r²SCAN gives the (210) facet of KSbTe₂ [Fd3̄m] a γ_surf of 0.19 J m-2. Boltzmann equation in r2SCAN predicts that CeCmO₄ [P2₁/m] (remark: without scattering by electrons or spins) has a r2SCAN Boltzmann-transport lattice thermal conductivity anisotropy (highest/lowest direction) at 300 K of 1.75, a lowest directional κL at 300 K (r2SCAN, phonon BTE) of 2.22 W/m-K and a κl,avg at T = 300 K (r²SCAN) of 2.9 W/m-K.